Calculated properties

MS2 gives a (0001) film of Pb (about 12 Å thick, with Ge for the outermost Pb) an electronic DOS in a window of about ±0.2 eV centered on the Fermi energy of 0.463 states/eV per atom.
DFT (PBEsol) gives a (100)-oriented matlockite-type lanthanum oxide chloride surface (10.2 Å film) an average nearest-neighbor distance of 2.552 Å, a geometric slab thickness excluding atomic radii of 8.156 Å and a shortest interatomic distance of 2.250 Å.
DFT (r2SCAN) gives V_Ti^{×} in CGeTi2 MAX phase (32-atom cell) an electronic DOS in a window of about ±0.4 eV centered on the Fermi energy of 0.350 states/eV per atom.
DFT (PBE) gives Si_Al (6-fold site) in Al3Pt2 (space group No. 164) (1 in 18) a lattice parameter a of 4.224 Å, a cell parameter along the c axis of 5.250 Å, a mean dopant–neighbour distance over the 6 closest atoms of 2.545 Å and a relative change in volume per atom of -0.392 %.